Formula; Case; Functional; Remark; Layer-projected weight of the conduction band minimum (CBM) on layer 1 from the bottom [%]; Layer-projected weight of the conduction band minimum (CBM) on layer 2 from the bottom [%]; Layer-projected weight of the conduction band minimum (CBM) on layer 3 from the bottom [%]; Layer-projected weight of the conduction band minimum (CBM) on layer 4 from the bottom [%]
4-layer stack of H-MoTe2 in AbA CaC AcA CaC stacking; sites lettered from the bottom, anions in capitals; HSE06 on r²SCAN+rVV10 geometries; not checked against measurements; 7; 33; 42; 18
a 4-layer stack of MoS2 in AbA BaB AcA CaC stacking; sites lettered from the bottom, anions in capitals; r²SCAN+rVV10; not checked against measurements; 0.00; 100; 0.00; 0.00